MACE-MPA-0 (machine-learned potential) run on Sn2Ge3Si7 (space group P3m1) finished: bulk modulus B = 70 GPa
PET-OMat-S (machine-learned potential) run on ordered Pt3Si0.5Ge1.5 (space group C2/m) finished: bulk modulus B = 172 GPa
GGA-PBE run on ordered Ta0.4Nb0.6N (space group C2) finished: bulk modulus B = 323 GPa
PBE+D3(BJ) run on NbWS3Se (space group P3m1) finished: bulk modulus B = 60 GPa
r²SCAN run on TiN finished: bulk modulus B = 297 GPa; vs measured: bulk modulus 318 GPa (rock-salt)
SevenNet-0+D3(BJ) (machine-learned potential) run on ordered YSc1.5Al0.5N3 (space group P3m1) finished: bulk modulus B = 203 GPa
PET-OMAD-S (machine-learned potential) run on Ru3Cu (space group P-6m2) finished: bulk modulus B = 257 GPa
GGA-PBEsol run on Ca6SiCO2 (space group Fm-3m) finished: bulk modulus B = 69 GPa